DFT results

At the PBEsol level, magnesium substituting for silicon (MgSi) in zinc-blende Ge0.5Si0.5 (ordered structure, neutral charge state, 2 unpaired electrons) (remark: rough, as its electronic state depends on the k-points) shows an on-site force constant of Mg (softest direction) of 5.6 eV/Å², an on-site force constant of Mg (intermediate direction) of 5.6 eV/Å² and an on-site force constant of Mg (stiffest direction) of 7.6 eV/Å².